First-principles data

- SnGe in P63mc: r²SCAN bulk modulus 55 GPa
- pyrite platinum pernitride, -0.8% (001) biaxial strain: PBEsol energy relative to the unstrained cell 3.613 meV/atom, mean in-plane stress, positive in tension -7.266 GPa
- In$_5$AlAs$_4$Sb$_2$ in #156: HISS theoretical band gap 0.3 eV
- Te2SbAsCl2 in Cm: PET-MAD-S 1.6+D3(BJ) (machine-learned potential) lowest optical phonon at the zone centre (negative if imaginary) 24.32 cm⁻¹
- LiMgFeO3 in Imm2: LMBJ (remark: doubtful) hole mass (harmonic mean over directions) 1.907 m_e
- Hf$_3$TaMn$_4$ in #123: PBEsol volume 15 Å³ per atom
- Ba$_2$TaTiO$_6$ in #123: HSE06 formation energy -3.1 eV per atom
- C$_4$H$_2$N$_2$S$_4$ in #14, at 4.5 GPa: rVV10 theoretical band gap 0.0 eV